Compound, System, Theory, Remark, Result
atomic C on the Al/Sc-terminated Al3Sc(111) surface, "1.1 C atoms/nm², most stable site", rev-vdW-DF2, -, C height above the topmost atoms of the clean surface 0.02 angstrom; nearest-neighbor C–Al distance 1.97 angstrom; partial charge on C from Bader analysis -2.44 e
bare Ru(0001) surface, "inhibitor layer of methanesulfonic acid (bound by MeSO3H → CH3SO3* + ½ H2), inhibitor coverage 0.6 nm⁻² (molecules), 1.57 nm² cell", r2SCAN+rVV10, -, work function 4.35 eV
LaF3(0001), "ligand transfer F* + Sn(acac)2 → acac* + SnF(acac), which hands acac to a top La atom (originally bonded to 9 F), 1.33 nm² cell", r2SCAN+rVV10, this method missed its lab check on barriers; a higher saddle may lie on the way; a lower path may exist; the ligand ends on another atom; the saddle covers only a later part of the step, "overall activation energy with desorption included, taken as the largest climb from any state to a later one 1.28 eV"
a-SiO2 with a surface OH coverage of 4.1 per nm², "HfCl4 adsorbed on a full inhibitor layer of butanoic acid (bound by nPrCOOH + OH* → C4H7O2* + H2O; 3.4 per nm²), A = 1.45 nm² per cell", r2SCAN+rVV10, not checked against measurements; one patch of a glass that a learned potential made; the slab has a lower form, "adsorption energy of the intact molecule, negative when bound -1.65 eV"